When a Ga atom (bonded to 4 O; to 5 O without the defect; 3.78 Å from the defect) at an O vacancy holding one H (charge -1; as H on metal; the missing O was bonded to 1 Ga and 2 Zn; nearest metals Ga at 1.8 Å, Zn at 2.1 Å, In at 2.5 Å, Zn at 3.0 Å and Zn at 3.4 Å) in amorphous form of InGaZnO4 is calculated with HSE06 on r2SCAN geometries (remark: such values missed their lab check; a learned potential made the glass; metals trap two of the electrons, and in HSE06 such forms are almost never as stable as charge +1; includes a lasting rearrangement of the glass), the ⁷¹Ga quadrupole coupling C_Q (eQV_zz/h) is 17.4 MHz.